formula, space group, theory, result
LiAsTe2, "R-3m, #166", r2SCAN+rVV10, mass per unit volume 5.52 g/cm3; E_hull (compound itself excluded from the hull) 54 meV/atom; cohesive energy (E_coh) 2.80 eV per atom
PtNiTe2, "R3m, #160", r2SCAN+rVV10, mass per unit volume 9.89 g/cm3; cohesive energy (E_coh) 4.25 eV per atom; total density of states (TDOS) at E_F 0.475 per eV per atom
ReMoHf, "Imma, #74", DFT (r2SCAN), mass per unit volume 14.56 g/cm3; E_hull (compound itself excluded from the hull) 6 meV/atom; cohesive energy (E_coh) 6.82 eV per atom; total density of states (TDOS) at E_F 0.65 per eV per atom
ZrCsI2F5, "P2/m, #10", r2SCAN+rVV10, mass per unit volume 3.99 g/cm3; cohesive energy (E_coh) 4.46 eV per atom